Computed values

DD-r2SCAN gives antisite Si on the C sublattice in 4H-silicon carbide (lowest-energy configuration for each charge state) (remark: not checked against measurements) a V<sub>rel</sub> (q = +1, E<sub>F</sub> = VBM) of 14.6 Å3, a relaxation volume in charge state +1 with the Fermi level at the conduction band minimum of 15.1 Å3, a biaxial strain coefficient of the formation energy ((001) plane, tensile strain positive) in charge state +1, Fermi energy at the valence-band maximum of -381 meV/%, a strain derivative of the defect formation energy for uniaxial stress along [100] (tensile strain positive), charge state +1, E<sub>F</sub> at the VBM, minimum over defect orientations of -203 meV/% and an upper limit over orientations of the formation energy vs. tensile strain slope, uniaxial stress along [100], charge +1, Fermi energy at the valence band edge of -126 meV/%. DFT (r2SCAN) predicts that Pt at the Si position in beta-silicon nitride (lowest-energy configuration for each charge state) (remark: not checked against measurements) has a relaxation volume in charge state 0 of 6.3 Å3, a rate of change of formation energy with (001) in-plane biaxial tensile strain at charge 0 of -186 meV/%, a dE_f/dε for uniaxial stress ∥ [100] (ε > 0 in tension, q = 0, min. over orientations) of -233 meV/% and a highest slope of formation energy vs. tensile strain among defect orientations, uniaxial stress along [100], charge 0 of 45 meV/%. DD-r2SCAN gives Si on La's site next to interstitial H in hexagonal La2O3 (space group P-3m1) (in its lowest form at each charge) (remark: not checked against measurements) a V<sub>rel</sub> (q = -2, E<sub>F</sub> = VBM) of 6.9 Å3, a relaxation volume in charge state -2 with the Fermi level at the conduction band minimum of 6.0 Å3, a biaxial strain coefficient of the formation energy ((001) plane, tensile strain positive) in charge state -2, Fermi energy at the valence-band maximum of -94 meV/%, a strain derivative of the defect formation energy for uniaxial stress along [100] (tensile strain positive), charge state -2, E<sub>F</sub> at the VBM, minimum over defect orientations of -40 meV/% and an upper limit over orientations of the formation energy vs. tensile strain slope, uniaxial stress along [100], charge -2, Fermi energy at the valence band edge of -4 meV/%. DD-r2SCAN gives the O vacancy paired with C at the O position in hafnia (space group No. 29) (lowest-energy configuration for each charge state) (remark: not checked against measurements) a V<sub>rel</sub> (q = -4, E<sub>F</sub> = VBM) of 11.3 Å3, a relaxation volume in charge state -4 with the Fermi level at the conduction band minimum of 4.1 Å3, a biaxial strain coefficient of the formation energy ((001) plane, tensile strain positive) in charge state -4, Fermi energy at the valence-band maximum of -129 meV/% and a linear coefficient of E<sub>f</sub>(ε) for uniaxial stress in the [100] direction, ε > 0 in tension, charge state -4, ε<sub>F</sub> at the VBM of 103 meV/%. HSEsol predicts that Na at the Ga position in beta-gallium(III) oxide (space group No. 12) (lowest-energy configuration for each charge state) (remark: not checked against measurements) has a relaxation volume in charge state 0 of 8.0 Å3, a rate of change of formation energy with (001) in-plane biaxial tensile strain at charge 0 of -122 meV/% and a slope of defect formation energy vs. axial tensile strain, uniaxial stress in the [100] direction, q = 0 of 28 meV/%. hybrid DFT (HSE06) gives B at the Al position paired with B at the Al position in wurtzite aluminum nitride (lowest-energy configuration for each charge state) (remark: not checked against measurements) a V<sub>rel</sub> (q = +1, E<sub>F</sub> = VBM) of -14.7 Å3, a relaxation volume in charge state +1 with the Fermi level at the conduction band minimum of -7.7 Å3, a biaxial strain coefficient of the formation energy ((001) plane, tensile strain positive) in charge state +1, Fermi energy at the valence-band maximum of 352 meV/%, a strain derivative of the defect formation energy for uniaxial stress along [100] (tensile strain positive), charge state +1, E<sub>F</sub> at the VBM, minimum over defect orientations of 70 meV/% and an upper limit over orientations of the formation energy vs. tensile strain slope, uniaxial stress along [100], charge +1, Fermi energy at the valence band edge of 190 meV/%. DFT (r2SCAN) gives interstitial F diffusion in Al<sub>3</sub>Ru<sub>2</sub> (space group No. 139) ((001) in-plane diffusion, highest-lying saddle configuration, fluorine neighboured by 2 Al) (remark: rough, from a coarse k-mesh) a relaxation volume ΔV<sub>rel</sub> of 13.5 Å3. RPBE gives Cd at the Ta position in cubic tantalum carbide (remark: not checked against measurements) a relaxation volume ΔV<sub>rel</sub> of 4.8 Å3, a dE_f/dε for biaxial strain in the (001) plane, tension positive of -152 meV/% and a strain derivative of the defect formation energy under uniaxial tension along [100] of -65 meV/%. DFT-PBEsol gives Si at the N position in cubic zirconium nitride (remark: not checked against measurements) a relaxation volume ΔV<sub>rel</sub> of 13.5 Å3, a dE_f/dε for biaxial strain in the (001) plane, tension positive of -366 meV/% and a strain derivative of the defect formation energy under uniaxial tension along [100] of -154 meV/%. hybrid DFT (HSE06) predicts that an interstitial C atom paired with a substitutional N atom in c-silicon (lowest-energy configuration for each charge state) has a V<sub>rel</sub> (q = +1, E<sub>F</sub> = VBM) of -18.6 Å3, a relaxation volume in charge state +1 with the Fermi level at the conduction band minimum of -21.5 Å3, a min. slope of formation energy vs. (001) biaxial tensile strain across orientational variants of the defect, q = +1, E<sub>F</sub> = VBM of 51 meV/%, an upper bound over defect orientations of the formation energy change per unit tensile biaxial strain in the (001) plane, charge +1, Fermi level at VBM of 329 meV/%, a strain derivative of the defect formation energy for uniaxial stress along [110] (tensile strain positive), charge state +1, E<sub>F</sub> at the VBM, minimum over defect orientations of 11 meV/% and an upper limit over orientations of the formation energy vs. tensile strain slope, uniaxial stress along [110], charge +1, Fermi energy at the valence band edge of 223 meV/%. DFT (r2SCAN) predicts that F trapped at a vacancy of Ta in TaSi2 (space group P6222) (F next to 2 Si) (remark: rough, from a coarse k-mesh) has a relaxation volume ΔV<sub>rel</sub> of 1.8 Å3. DD-r2SCAN gives Au at the Zr position in monoclinic zirconium dioxide (lowest-energy configuration for each charge state) (remark: not checked against measurements) a V<sub>rel</sub> (q = +1, E<sub>F</sub> = VBM) of 0.0 Å3, a relaxation volume in charge state +1 with the Fermi level at the conduction band minimum of 0.3 Å3, a biaxial strain coefficient of the formation energy ((001) plane, tensile strain positive) in charge state +1, Fermi energy at the valence-band maximum of 120 meV/% and a linear coefficient of E<sub>f</sub>(ε) for uniaxial stress in the [100] direction, ε > 0 in tension, charge state +1, ε<sub>F</sub> at the VBM of 22 meV/%. DD-r2SCAN predicts that F on O's site next to a vacancy of O in alpha-Al2O3 (space group R-3c) (in its lowest form at each charge) (remark: not checked against measurements) has a relaxation volume in charge state 0 of 3.8 Å3. DFT (r2SCAN) predicts that O at the N position in wurtzite gallium nitride (space group No. 186) (lowest-energy configuration for each charge state) (remark: not checked against measurements) has a V<sub>rel</sub> (q = +1, E<sub>F</sub> = VBM) of 0.9 Å3, a relaxation volume in charge state +1 with the Fermi level at the conduction band minimum of 6.6 Å3, a biaxial strain coefficient of the formation energy ((001) plane, tensile strain positive) in charge state +1, Fermi energy at the valence-band maximum of -50 meV/% and a linear coefficient of E<sub>f</sub>(ε) for uniaxial stress in the [100] direction, ε > 0 in tension, charge state +1, ε<sub>F</sub> at the VBM of -17 meV/%. DD-r2SCAN predicts that an interstitial H atom paired with a substitutional C atom in diamond-cubic germanium (space group No. 227) (lowest-energy configuration for each charge state) has a relaxation volume in charge state 0 of -10.1 Å3, a rate of change of formation energy with (001) in-plane biaxial tensile strain at charge 0 of 61 meV/%, a dE_f/dε for uniaxial stress ∥ [110] (ε > 0 in tension, q = 0, min. over orientations) of -22 meV/% and a highest slope of formation energy vs. tensile strain among defect orientations, uniaxial stress along [110], charge 0 of 82 meV/%. DFT (r2SCAN) predicts that O bound to the Ti vacancy in titanium diboride (space group No. 191) (O at a site neighboring 2 B) (remark: rough, from a coarse k-mesh) has a relaxation volume ΔV<sub>rel</sub> of 3.5 Å3. DFT (r2SCAN) predicts that interstitial Al in Ni2Al3 (space group P-3m1) (in an open site, not as a dumbbell, lowest such form found) has a ΔV<sub>rel</sub>, 135-site supercell of 7.1 Å3 and a Bader net charge of the aluminum interstitial of 0.88 e. DFT (r2SCAN) gives Ir at the Mo position in molybdenum disilicide (space group No. 139) a ΔV<sub>rel</sub>, 225-site supercell of -0.9 Å3, a minimum interatomic distance between the defect atom and Si of 2.65 Å and a Bader charge on the Ir point-defect atom of -1.29 e. DFT (r2SCAN) predicts that Cl at the Ru position in Ru<sub>2</sub>Si (space group No. 62) (Ru 4c site with nearest-neighbor Si at 2.44 Å) has a ΔV<sub>rel</sub>, 192-site supercell of 6.9 Å3, a minimum interatomic distance between the defect atom and Ru of 2.36 Å, a distance of the Cl defect atom from the centre of its site of 0.63 Å and a Bader charge on the Cl point-defect atom of -0.57 e. DFT (r2SCAN) predicts that an interstitial As atom in low quartz (silica) (at the global minimum of its migration energy profile) (remark: a rival form or path lies close; depends on the cell's size; not checked against measurements) has a V<sub>rel</sub> (q = -1, E<sub>F</sub> = VBM) of 41.0 Å3 and a relaxation volume in charge state -1 with the Fermi level at the conduction band minimum of 26.1 Å3. DD-r2SCAN predicts that N on O's site next to interstitial H in rutile GeO2 (space group P42/mnm) (in its lowest form at each charge) (remark: not checked against measurements) has a relaxation volume in charge state 0 of 3.3 Å3, a rate of change of formation energy with (001) in-plane biaxial tensile strain at charge 0 of -80 meV/%, a dE_f/dε for uniaxial stress ∥ [100] (ε > 0 in tension, q = 0, min. over orientations) of -59 meV/% and a highest slope of formation energy vs. tensile strain among defect orientations, uniaxial stress along [100], charge 0 of 17 meV/%. hybrid DFT (HSE06) predicts that the O vacancy paired with Li at the Zn position in IGZO (space group No. 10) (cation-ordered phase, lowest-total-energy configuration at each defect charge) (remark: not checked against measurements) has a V<sub>rel</sub> (q = +1, E<sub>F</sub> = VBM) of -0.8 Å3, a relaxation volume in charge state +1 with the Fermi level at the conduction band minimum of 2.9 Å3, a biaxial strain coefficient of the formation energy ((001) plane, tensile strain positive) in charge state +1, Fermi energy at the valence-band maximum of -6 meV/% and a linear coefficient of E<sub>f</sub>(ε) for uniaxial stress in the [100] direction, ε > 0 in tension, charge state +1, ε<sub>F</sub> at the VBM of -16 meV/%. hybrid DFT (HSE06) predicts that an interstitial Au atom in carbon (space group No. 227) (at the global minimum of its migration energy profile) (remark: the same calculation in r2SCAN missed its lab check) has a V<sub>rel</sub> (q = +1, E<sub>F</sub> = VBM) of 24.8 Å3 and a relaxation volume in charge state +1 with the Fermi level at the conduction band minimum of 25.7 Å3. DFT (r2SCAN) predicts that an interstitial C atom in boron nitride (space group No. 216) (at the global minimum of its migration energy profile) (remark: not checked against measurements) has a V<sub>rel</sub> (q = +2, E<sub>F</sub> = VBM) of 11.3 Å3 and a relaxation volume in charge state +2 with the Fermi level at the conduction band minimum of 12.3 Å3. DFT-PBEsol gives a substitutional Au atom in face-centered cubic aluminum (remark: this method missed its lab check) a relaxation volume ΔV<sub>rel</sub> of -1.0 Å3, a dE_f/dε for biaxial strain in the (111) plane, tension positive of 6 meV/% and a strain derivative of the defect formation energy under uniaxial tension along [100] of 2 meV/%. RPBE predicts that Co on Ti's site in C54 TiSi2 (space group Fddd) (remark: not checked against measurements) has a relaxation volume ΔV<sub>rel</sub> of -7.2 Å3, a dE_f/dε for biaxial strain in the (001) plane, tension positive of 102 meV/% and a strain derivative of the defect formation energy under uniaxial tension along [100] of 61 meV/%. DFT (r2SCAN) gives Si at the Al position in scandium trialuminide (space group No. 221) a ΔV<sub>rel</sub>, 216-site supercell of -3.7 Å3, a minimum interatomic distance between the defect atom and Sc of 2.83 Å and a Bader charge on the Si point-defect atom of -1.60 e. RPBE gives an interstitial B atom in α-tungsten (at the global minimum of its migration energy profile) (remark: the same calculation in PBEsol missed its lab check) a relaxation volume ΔV<sub>rel</sub> of 9.9 Å3. DFT (r2SCAN) gives interstitial N diffusion in palladium silicide (space group No. 189) (rate-limiting transition state for 3D diffusion, N with 2 Si and 3 Pd neighbors) (remark: rough, from a coarse k-mesh) a relaxation volume ΔV<sub>rel</sub> of 13.4 Å3. DFT (r2SCAN) predicts that an Al self-interstitial in nickel monoaluminide (space group No. 221) (near-⟨01-1⟩ Al-Al split interstitial on the Al site) has a ΔV<sub>rel</sub>, 108-site supercell of 25.2 Å3. hybrid DFT (HSE06) gives P at the Si position in zirconium silicate (space group No. 141) (lowest-energy configuration for each charge state) (remark: not checked against measurements) a V<sub>rel</sub> (q = -1, E<sub>F</sub> = VBM) of 5.4 Å3, a relaxation volume in charge state -1 with the Fermi level at the conduction band minimum of 0.9 Å3, a biaxial strain coefficient of the formation energy ((001) plane, tensile strain positive) in charge state -1, Fermi energy at the valence-band maximum of -25 meV/%, a strain derivative of the defect formation energy for uniaxial stress along [100] (tensile strain positive), charge state -1, E<sub>F</sub> at the VBM, minimum over defect orientations of -14 meV/% and an upper limit over orientations of the formation energy vs. tensile strain slope, uniaxial stress along [100], charge -1, Fermi energy at the valence band edge of -10 meV/%. hybrid DFT (HSE06) gives B on Ge's site next to P on Si's site in zinc-blende SiGe (space group F-43m) (an ordered alloy, in its lowest form at each charge) (remark: not checked against measurements) a relaxation volume in charge state 0 of -24.1 Å3, a rate of change of formation energy with (001) in-plane biaxial tensile strain at charge 0 of 166 meV/% and a slope of defect formation energy vs. axial tensile strain, uniaxial stress in the [110] direction, q = 0 of 80 meV/%.